Simulation summary

Crystal, Space group, System, Theory, Remark, Result
monoclinic La2Ni3PdAu3 intermetallic, "Cm, no. 8", -, MACE-MPA-0 (machine-learned potential), -, volume per atom 18 Å³ per atom
tetragonal ordered LiZn0.5Cd0.5As, "P-4m2, no. 115", -, PET-MAD-S 1.6 (machine-learned potential), -, stiffness matrix element C44 41.89 GPa; Poisson's ratio (Hill) 0.216; polycrystalline longitudinal sound velocity 4.594 km/s; v_t (polycrystal) 2.764 km/s; Debye temperature from elastic wave velocities 342.0 K
Sc3PdAl3Si2, P-62m, "(10-10) surface, 5.7 Å film", HSE06 hybrid DFT, -, computed E_g 0.0 eV
monoclinic Y6Ge3Se2Te, "C2/m, no. 12", "neutral Y vacancy (next to 3 Ge, 2 Se and 1 Te), 36-atom cell, from the pure elements", DFT (PBEsol), -, defect formation enthalpy ΔH_f 4.6 eV
trigonal indium antimonide InSb, "P3m1, no. 156", "Ge on the Sb site, 1 in 18", r2SCAN meta-GGA, doubtful, substitution energy E_sub 0.8 eV
monoclinic In6GaN2As5, "Cm, no. 8", "Cd on the In site (site 2 of 6), 1 in 18", DFT (PBEsol), doubtful: it relaxed to a cell whose proportions differ from the given one's by over 8%, density of electronic states g(E) within roughly 0.4 eV on either side of the Fermi level 0.150 states/eV per atom
tetragonal strontium magnesium germanide SrMg6Ge2, "P4/mmm, no. 123", -, r2SCAN meta-GGA, -, unit-cell edge length a 4.476 angstrom; length of lattice vector c 10.36 angstrom
hexagonal lanthanum gold silicide LaAuSi, "P63/mmc, no. 194", -, PET-OMAD-S (machine-learned potential), -, Hill-averaged shear modulus G_H 44.24 GPa; E_VRH 113.4 GPa; stiffness matrix element C11 173.6 GPa; stiffness matrix element C12 78.93 GPa; stiffness matrix element C13 49.21 GPa; stiffness matrix element C33 109.1 GPa
AuAg4Zn4, I4/mmm, "(110) surface, 18.6 Å film", AM05, doubtful: it includes the strain energy of another functional's geometry, surface energy per unit area 1.3 J m-2
tetragonal Fe4Pt5 intermetallic, "I4/mmm, no. 139", "(110) surface plane, 17.0 Å film", r2SCAN meta-GGA, -, work function 4.8 eV
orthorhombic gallium tantalum oxide GaTaO4, "Pna21, no. 33", "(010) surface plane, 9.3 Å film", TM, -, "computed direct gap E_g,dir 3.453 eV"
paramontroseite VO2, Pnma, -, PBEsol+DMFT, -, largest screened d-shell local moment in the paramagnetic phase 0.703 Bohr magnetons; maximum instantaneous local moment of a d shell 1.586 Bohr magnetons